Calculated properties

Q: What does PBEsol on rescaled r2SCAN geometries give for a free-standing (111) slab, 1.77 nm thick, of RuSi (space group Pm-3m) (21 atomic layers, Si-terminated on both sides, T = 300 K, transport along [1-21]) (remark: not checked against measurements)?
A: The ballistic conductance per width G/W at -0.2 eV relative to the Fermi level is 12.0 G₀/nm, the ballistic conductance per width G/W at -0.1 eV relative to the Fermi level is 11.1 G₀/nm, the ballistic conductance per width G/W at +0.1 eV relative to the Fermi level is 10.1 G₀/nm and the ballistic conductance per width G/W at +0.2 eV relative to the Fermi level is 8.63 G₀/nm.

Q: What does PBEsol on rescaled r2SCAN geometries give for a free-standing 1.13 nm thick (110) film of CoSi2 (space group Fm-3m) (6 atomic layers, with 5 F atoms/nm² adsorbed in an ordered layer on the top face, 300 K, current along [001]) (remark: not checked against measurements)?
A: The ballistic conductance normalised to width is 5.82 G₀/nm, the ballistic Landauer conductance per cross-sectional area G/A is 0.400 ×10¹⁵ S/m², the ballistic conductance per unit area relative to bulk is 0.496, the fraction of bulk conductivity at the same constant scattering time is 0.195 and the ballistic conductance normalised by that of the bare film for the same transport direction is 1.05.

Q: What does PBEsol + non-self-consistent spin-orbit coupling on rescaled r2SCAN geometries give for a free-standing (110) slab, 1.17 nm thick, of Au (space group Fm-3m) (conduction along [001] at 300 K, 8 atomic planes thick) (remark: not checked against measurements)?
A: The ballistic conductance per width G/W at -0.2 eV relative to the Fermi level is 10.7 G₀/nm, the ballistic conductance per width G/W at -0.1 eV relative to the Fermi level is 10.5 G₀/nm, the ballistic conductance per width G/W at +0.1 eV relative to the Fermi level is 10.4 G₀/nm and the ballistic conductance per width G/W at +0.2 eV relative to the Fermi level is 10.5 G₀/nm.

Task: estimate the PBEsol + non-self-consistent spin-orbit coupling on rescaled r2SCAN geometries result for a free-standing (110) slab, 1.09 nm thick, of Ir (space group Fm-3m) (8 atomic layers thick, top surface covered by an ordered chlorine overlayer at 9.5 atoms nm⁻², T = 300 K, current ∥ [1-10]) (remark: not checked against measurements; functionals differ widely on its moments; the adsorbed atoms are so close that they probably repel and overlap).
Answer: ballistic conductance per width G/W at -0.2 eV relative to the Fermi level 16.3 G₀/nm, ballistic conductance per width G/W at -0.1 eV relative to the Fermi level 16.5 G₀/nm, ballistic conductance per width G/W at +0.1 eV relative to the Fermi level 19.9 G₀/nm and ballistic conductance per width G/W at +0.2 eV relative to the Fermi level 19.8 G₀/nm

Q: What does r2SCAN give for a free-standing (111) slab, 0.73 nm thick, of Mo (space group Im-3m) (conduction along [1-21] at 300 K, 8 atomic planes thick) (remark: not checked against measurements)?
A: The ballistic conductance normalised to width is 7.26 G₀/nm, the ballistic Landauer conductance per cross-sectional area G/A is 0.772 ×10¹⁵ S/m², the ballistic conductance per unit area relative to bulk is 0.648 and the fraction of bulk conductivity at the same constant scattering time is 0.260.

Q: What does RPBE on rescaled r2SCAN geometries give for a free-standing 0.81 nm thick (110) film of NiAl (space group Pm-3m) (4 atomic layers, 300 K, current along [1-10]) (remark: not checked against measurements)?
A: The ballistic conductance per width G/W at -0.2 eV relative to the Fermi level is 8.79 G₀/nm, the ballistic conductance per width G/W at -0.1 eV relative to the Fermi level is 10.3 G₀/nm, the ballistic conductance per width G/W at +0.1 eV relative to the Fermi level is 11.5 G₀/nm and the ballistic conductance per width G/W at +0.2 eV relative to the Fermi level is 11.7 G₀/nm.

Task: estimate the RPBE on rescaled r2SCAN geometries result for a free-standing (111) slab, 1.45 nm thick, of Cu (space group Fm-3m) (conduction along [10-1] at 300 K, 7 atomic planes thick) (remark: not checked against measurements).
Answer: ballistic conductance per width G/W at -0.2 eV relative to the Fermi level 21.1 G₀/nm, ballistic conductance per width G/W at -0.1 eV relative to the Fermi level 21.5 G₀/nm, ballistic conductance per width G/W at +0.1 eV relative to the Fermi level 22.2 G₀/nm and ballistic conductance per width G/W at +0.2 eV relative to the Fermi level 22.2 G₀/nm

Q: What does r2SCAN give for a free-standing 1.41 nm thick (110) film of CuAl2 (space group I4/mcm) (13 atomic layers, both faces Al-terminated and cut 1.35 Å above the next Al layer, 300 K, current along [1-1-1]) (remark: not checked against measurements)?
A: The ballistic conductance normalised to width is 14.1 G₀/nm, the ballistic Landauer conductance per cross-sectional area G/A is 0.776 ×10¹⁵ S/m², the ballistic conductance per unit area relative to bulk is 0.812 and the fraction of bulk conductivity at the same constant scattering time is 0.646.

Task: estimate the PBEsol on rescaled r2SCAN geometries result for a free-standing 1.21 nm thick (110) film of Rh (space group Fm-3m) (9 atomic layers, 300 K, current along [001]) (remark: not checked against measurements; functionals differ widely on its moments).
Answer: ballistic conductance normalised to width 25.1 G₀/nm, ballistic Landauer conductance per cross-sectional area G/A 1.62 ×10¹⁵ S/m², ballistic conductance per unit area relative to bulk 0.676 and fraction of bulk conductivity at the same constant scattering time 0.408

Q: What does r2SCAN give for a free-standing (0001) slab, 0.48 nm thick, of MoP (space group P-6m2) (3 atomic layers, Mo-terminated on both sides, T = 300 K, transport along [1-100]) (remark: not checked against measurements)?
A: The ballistic conductance per width G/W at -0.2 eV relative to the Fermi level is 8.11 G₀/nm, the ballistic conductance per width G/W at -0.1 eV relative to the Fermi level is 7.35 G₀/nm, the ballistic conductance per width G/W at +0.1 eV relative to the Fermi level is 7.64 G₀/nm and the ballistic conductance per width G/W at +0.2 eV relative to the Fermi level is 7.99 G₀/nm.

Task: estimate the RPBE on rescaled r2SCAN geometries result for a free-standing (11-20) slab, 1.22 nm thick, of Ru (space group P6_3/mmc) (conduction along [0001] at 300 K, 9 atomic planes thick) (remark: not checked against measurements; functionals differ widely on its moments).
Answer: ballistic conductance per width G/W at -0.2 eV relative to the Fermi level 18.3 G₀/nm, ballistic conductance per width G/W at -0.1 eV relative to the Fermi level 16.9 G₀/nm, ballistic conductance per width G/W at +0.1 eV relative to the Fermi level 18.5 G₀/nm and ballistic conductance per width G/W at +0.2 eV relative to the Fermi level 19.9 G₀/nm

Q: What does r2SCAN on rescaled PBEsol geometries give for a free-standing (110) slab, 0.2 nm thick, of CoAl (space group Pm-3m) (1 ML, T = 300 K, I ∥ [001]) (remark: not checked against measurements)?
A: The ballistic conductance normalised to width is 2.55 G₀/nm, the ballistic Landauer conductance per cross-sectional area G/A is 0.989 ×10¹⁵ S/m², the ballistic conductance per unit area relative to bulk is 2.38, the fraction of bulk conductivity at the same constant scattering time is 3.89 and the majority-spin fraction of the ballistic conductance is 74 %.

Task: estimate the r2SCAN result for a free-standing (100) slab, 1.94 nm thick, of RuAl (space group Pm-3m) (13 atomic layers, Al-terminated on both sides, T = 300 K, transport along [011]) (remark: not checked against measurements).
Answer: ballistic conductance per width G/W at -0.2 eV relative to the Fermi level 30.4 G₀/nm, ballistic conductance per width G/W at -0.1 eV relative to the Fermi level 27.7 G₀/nm, ballistic conductance per width G/W at +0.1 eV relative to the Fermi level 23.1 G₀/nm and ballistic conductance per width G/W at +0.2 eV relative to the Fermi level 19.9 G₀/nm

Q: What does PBEsol on rescaled r2SCAN geometries give for a free-standing (110) slab, 0.94 nm thick, of Ta (space group Im-3m) (conduction along [1-1-1] at 300 K, 4 atomic planes thick) (remark: not checked against measurements)?
A: The ballistic conductance per width G/W at -0.2 eV relative to the Fermi level is 18.7 G₀/nm, the ballistic conductance per width G/W at -0.1 eV relative to the Fermi level is 17.5 G₀/nm, the ballistic conductance per width G/W at +0.1 eV relative to the Fermi level is 15.8 G₀/nm and the ballistic conductance per width G/W at +0.2 eV relative to the Fermi level is 14.9 G₀/nm.

Task: estimate the RPBE on rescaled PBEsol geometries result for a free-standing 0.64 nm thick (10-10) film of Co (space group P63/mmc) (6 atomic layers, both faces Co-terminated and cut 0.71 Å above the next layer, 300 K, current along [0001]) (remark: not checked against measurements).
Answer: ballistic conductance per width G/W at -0.2 eV relative to the Fermi level 8.77 G₀/nm, ballistic conductance per width G/W at -0.1 eV relative to the Fermi level 7.86 G₀/nm, ballistic conductance per width G/W at +0.1 eV relative to the Fermi level 7.62 G₀/nm and ballistic conductance per width G/W at +0.2 eV relative to the Fermi level 9.24 G₀/nm

Task: estimate the PBEsol on rescaled r2SCAN geometries result for a free-standing (111) slab, 1.89 nm thick, of Al3Sc (space group Pm-3m) (conduction along [10-1] at 300 K, 8 atomic planes thick) (remark: not checked against measurements).
Answer: ballistic conductance normalised to width 9.17 G₀/nm, ballistic Landauer conductance per cross-sectional area G/A 0.378 ×10¹⁵ S/m², ballistic conductance per unit area relative to bulk 0.656 and fraction of bulk conductivity at the same constant scattering time 0.361